crystal  space group  functional  formation energy [eV per atom]
tetragonal SnH4  I4/mmm, no. 139  rev-vdW-DF2  0.41
cubic LiTcO4  F-43m, no. 216  DFT (PBE)  -1.74